{"formula": "oxygen-vacancy–selenium complex near the interface of an amorphous SiO2 film on amorphous InGaZnO4", "case": "1.3 Å from interface 1 on the amorphous InGaZnO4 side", "xc": "HISS", "remark": "one site in one model; a metastable level in HSE06; includes a wider rearrangement of the stack; the same calculation in HSE06 missed its lab check", "+3/+2 CTL referenced to the VBM of amorphous InGaZnO4 [eV]": 1.72, "+1/0 CTL referenced to the VBM of amorphous InGaZnO4 [eV]": 2.27}